DFT results

With PBE0-D3(BJ)//ωB97X-D3(BJ), we obtain for gaseous InMe(nBu) (name: butyl(methyl)indium) (remark: not checked against measurements) a vertical IE of 6.52 eV, an IE_ad of 5.50 eV, an electron affinity at the fixed neutral geometry of 0.71 eV, an adiabatic electron affinity (AEA) of 1.19 eV and a vertical photodetachment energy of the anion of 1.38 eV.

Calculations on gaseous BH(OiPr) (name: hydrido(isopropoxo)boron) with r²SCAN-D4//ωB97X-D3(BJ) (remark: not checked against measurements) yield a vertical IE of 7.85 eV, an IE_ad of 6.15 eV, an adiabatic electron affinity (AEA) of -0.04 eV and a vertical photodetachment energy of the anion of 0.23 eV.

Calculations on gaseous VO(OMe) (name: methoxooxovanadium) with r²SCAN-D4//ωB97X-D3(BJ) (remark: not checked against measurements) yield a vertical IE of 8.02 eV, an IE_ad of 7.29 eV, an electron affinity at the fixed neutral geometry of 1.30 eV, an adiabatic electron affinity (AEA) of 1.51 eV and a vertical photodetachment energy of the anion of 1.45 eV.

With CCSD(T)//ωB97X-D3(BJ), we obtain for gaseous CrMe (name: methylchromium) (remark: not checked against measurements) a vertical IE of 7.31 eV, an IE_ad of 7.26 eV and an electron affinity at the fixed neutral geometry of 0.56 eV.

Calculations on gaseous SiMe3(nPr) (name: trimethyl(propyl)silane) with CCSD(T)//ωB97X-D3(BJ) (remark: not checked against measurements) yield a vertical IE of 9.96 eV and an IE_ad of 8.93 eV.

With ωB97M-V//ωB97X-D3(BJ), we obtain for gaseous SnCl3(OAc) (name: (acetato)trichlorotin) (remark: not checked against measurements) a vertical IE of 11.48 eV, an adiabatic ionization potential with rearrangement of the cation of 10.26 eV, an electron affinity at the fixed neutral geometry of 0.77 eV, an adiabatic electron affinity (AEA) of 2.25 eV and a vertical photodetachment energy of the anion of 3.70 eV.

Calculations on gaseous ICl2 (name: iodine dichloride) with ωB97M-V//ωB97X-D3(BJ) (remark: not checked against measurements; spin-contaminated) yield a vertical IE of 10.14 eV.

Calculations on gaseous Ta(CF3)F4 (name: tetrafluoro(trifluoromethyl)tantalum) with ωB97M-V//ωB97X-D3(BJ) (remark: not checked against measurements) yield a vertical IE of 12.08 eV, an IE_ad of 9.88 eV, an electron affinity at the fixed neutral geometry of 0.82 eV, an adiabatic electron affinity (AEA) of 1.85 eV and a vertical photodetachment energy of the anion of 3.16 eV.

With B2GP-PLYP-D3(BJ)//ωB97X-D3(BJ), we obtain for gaseous LuH (name: lutetium monohydride) (remark: not checked against measurements) a vertical IE of 6.62 eV and an IE_ad of 6.61 eV.

With ωB97M-V//ωB97X-D3(BJ), we obtain for gaseous ZrF(NMe2)2 (name: bis(dimethylamido)fluorozirconium) (remark: not checked against measurements) a vertical IE of 5.93 eV, an IE_ad of 5.83 eV, an electron affinity at the fixed neutral geometry of 0.19 eV, an adiabatic electron affinity (AEA) of 0.28 eV and a vertical photodetachment energy of the anion of 0.27 eV.

With ωB97M-V//ωB97X-D3(BJ), we obtain for gaseous AsH2Br (name: bromoarsine) a vertical IE of 9.94 eV.

With PBE0-D3(BJ)//ωB97X-D3(BJ), we obtain for gaseous MgI (name: magnesium monoiodide) (remark: not checked against measurements) a vertical IE of 7.53 eV, an IE_ad of 7.52 eV, an electron affinity at the fixed neutral geometry of 1.46 eV, an adiabatic electron affinity (AEA) of 1.68 eV and a vertical photodetachment energy of the anion of 1.76 eV.

With PBE0-D3(BJ)//ωB97X-D3(BJ), we obtain for gaseous BEt2Cl (name: chlorodiethylborane) a vertical IE of 9.99 eV and an IE_ad of 9.40 eV.

With B2GP-PLYP-D3(BJ)//ωB97X-D3(BJ), we obtain for gaseous Hf(OH) (name: hydroxohafnium) (remark: not checked against measurements) a vertical IE of 6.54 eV and an IE_ad of 6.44 eV.

Calculations on gaseous Mo(cod) (name: (1,5-cyclooctadiene)molybdenum) with PBE0-D3(BJ)//ωB97X-D3(BJ) (remark: not checked against measurements) yield a vertical IE of 6.31 eV and an electron affinity at the fixed neutral geometry of 0.44 eV.

Calculations on gaseous NiCl2(SMe2) (name: dichloro(dimethyl sulfide)nickel) with r²SCAN-D4//ωB97X-D3(BJ) (remark: not checked against measurements) yield a vertical IE of 8.83 eV, an electron affinity at the fixed neutral geometry of 1.91 eV, an adiabatic electron affinity (AEA) of 1.99 eV and a vertical photodetachment energy of the anion of 2.16 eV.

Calculations on gaseous As(SiH3)2 (name: bis(silyl)arsenic) with B2GP-PLYP-D3(BJ)//ωB97X-D3(BJ) (remark: not checked against measurements) yield a vertical IE of 8.79 eV, an adiabatic ionization potential with rearrangement of the cation of 7.90 eV, an electron affinity at the fixed neutral geometry of 1.89 eV, an adiabatic electron affinity (AEA) of 2.11 eV and a vertical photodetachment energy of the anion of 2.33 eV.

With PBE0-D3(BJ)//ωB97X-D3(BJ), we obtain for gaseous AuMe(PF3) (name: methyl(trifluorophosphine)gold) (remark: not checked against measurements) a vertical IE of 9.43 eV, an IE_ad of 9.00 eV, an adiabatic electron affinity (AEA) of 0.57 eV and a vertical photodetachment energy of the anion of 3.13 eV.

Calculations on gaseous ZnMe(O2CH) (name: (formato)(methyl)zinc) with r²SCAN-D4//ωB97X-D3(BJ) (remark: not checked against measurements) yield a vertical IE of 10.09 eV, an IE_ad of 9.63 eV, an adiabatic electron affinity (AEA) of 0.21 eV and a vertical photodetachment energy of the anion of 1.29 eV.

With B2GP-PLYP-D3(BJ)//ωB97X-D3(BJ), we obtain for gaseous TiClI (name: chloroiodotitanium) a vertical IE of 8.18 eV.

With ωB97M-V//ωB97X-D3(BJ), we obtain for gaseous CrO2(OH)2 (name: dihydroxodioxochromium) (remark: not checked against measurements; the double hybrid and the other functionals disagree) a vertical IE of 11.80 eV and an IE_ad of 11.10 eV.

With B2GP-PLYP-D3(BJ)//ωB97X-D3(BJ), we obtain for gaseous MgH(NH2) (name: amidohydridomagnesium) (remark: not checked against measurements) a vertical IE of 8.81 eV and an IE_ad of 8.53 eV.

Calculations on gaseous SiH2MeCl (name: chloro(methyl)silane) with B2GP-PLYP-D3(BJ)//ωB97X-D3(BJ) (remark: not checked against measurements) yield a vertical IE of 11.17 eV and an IE_ad of 10.42 eV.

Calculations on gaseous Hf(NMe2)2(OiPr) (name: bis(dimethylamido)(isopropoxo)hafnium) with PBE0-D3(BJ)//ωB97X-D3(BJ) (remark: not checked against measurements) yield a vertical IE of 5.65 eV, an IE_ad of 5.39 eV, an electron affinity at the fixed neutral geometry of 0.07 eV, an adiabatic electron affinity (AEA) of 0.11 eV and a vertical photodetachment energy of the anion of 0.31 eV.